DFT results

Ge2InPd8 (Immm, No. 71)
functional: r2SCAN meta-GGA
interband ε2 (3 eV): 9.3
interband ε2 (5 eV): 6.0

BaSr2Sb2 (P-3m1)
functional: HSE06 hybrid DFT
calculated least direct gap: 2.13 eV
calculated band gap with spin-orbit coupling: 1.58 eV
calculated least direct gap with spin-orbit coupling: 2.06 eV

CsI6ScY (C2, No. 5)
functional: r2SCAN+rVV10
distance to the next valence band of its spin: 2.45 eV

NbVIr2Ge2 (Pm), 193Ir Mössbauer spectrum
functional: r2SCAN meta-GGA
mean isomer shift against Ir metal: 1.31 mm/s

GeLa6P2S3 (C2/m, No. 12)
functional: r2SCAN+rVV10
elastic constant (C44): 75.4 GPa
elastic constant (C55): 37.0 GPa
elastic constant (C66): 34.0 GPa
elastic constant (C15): 20.7 GPa
elastic constant (C25): -9.6 GPa
elastic constant (C35): -6.8 GPa

EuKO8Se2 (P-1, No. 2)
functional: r2SCAN meta-GGA
volume: 14.8 Å³ per atom

La2Ni2Ge2C (C2/m)
functional: r2SCAN meta-GGA
plasma frequency: 3.24 eV
rms Fermi velocity: 3.44 ×10⁵ m/s
resistivity times mean free path: 18.1 ×10⁻¹⁶ Ω m²
lowest plasma frequency: 2.60 eV
highest plasma frequency: 3.85 eV
resistivity times mean free path along best axis: 14.5 ×10⁻¹⁶ Ω m²

Ge2O9Sr3Ti (P-3m1, No. 164)
functional: r2SCAN meta-GGA
hole mass (in the ab plane): 1.8 m_e
hole mass (along c): 1.8 m_e